Au2InSn, slab cut parallel to the (11-20) plane, about 8 Å thick (on the ordered crystal's own axes)
functional: MVS
electronic DOS in a window of about ±0.2 eV centered on the Fermi energy: 0.341 states/eV per atom